- Mn1 O6 Sr2 Zr1 (space group P4/mmm, tetragonal): r²SCAN (remark: not the ground state) maximum atom-resolved spin moment 2.510 μB
- Be2 Bi1 I1 (space group P3m1, trigonal), (11-20)-oriented surface, 8.2 Å thin film: HSE06+D3(BJ) (remark: doubtful: the cells may differ in a second way, such as a distortion that only some of them made, so their differences needn't come from the stated change) computed lowest direct bandgap 1.001 eV
- titanium nitride, (110)-oriented surface, 7.4 Å thin film: GGA-PBEsol work function φ 3.09 eV [experiment: TiN (Fm-3m): work function 4.7 eV]
- ordered Sn<sub>0.5</sub>Ge<sub>0.5</sub> (space group Fmmm, orthorhombic): GGA-PBE E<sub>f</sub> 0.15 eV atom⁻¹
- ordered Al<sub>0.75</sub>Ga<sub>0.25</sub>Sb<sub>0.5</sub>As<sub>0.5</sub> (space group Fmm2, orthorhombic): GGA-PBE average distance between Ga and its 4 nearest neighbours 2.598 Å
- Mg2BeZn2S5 (space group R3m), Sb substituting for S (next to 1 Be and 3 Zn), 1 in 20: GGA-PBEsol a 3.802 Å, length of lattice vector c 47.53 Å, avg. dopant–NN distance (4 neighbors) 2.481 Å, change in cell volume per atom 2.022 %
- Ni1 Pt1 Te2 (space group R3m, rhombohedral), ε<sub>biaxial</sub> = +1.5%, strain plane (0001): rev-vdW-DF2 a 3.939 Å, length of lattice vector c 19.34 Å
- iron trigallide (space group P4<sub>2</sub>/mnm, tetragonal), neutral vacant Fe site, 32-atom supercell: revPBE (remark: doubtful: the moment doesn't fit the electron count, so bands are partly filled on this k-mesh) total spin moment per cell 1.474 μB, maximum atom-resolved spin moment 0.803 μB
- TaW, (100) film, about 8 Å thick: GGA-PBEsol work function φ 3.41 eV
- Si2CGe (space group P3m1), As substituting for C, 1 in 9: GGA-PBEsol (remark: doubtful: it includes the strain energy of another functional's geometry) ΔE<sub>sub</sub> -0.74 eV
- Ba2BiTaO6 (space group I4/m): GGA-PBE a 6.081 Å, length of lattice vector c 8.741 Å
- ordered Hf<sub>0.5</sub>Zr<sub>0.5</sub>SSe (space group P2/m, monoclinic), isolated sheet, 2L: PBE+D3(BJ) computed band gap 0.47 eV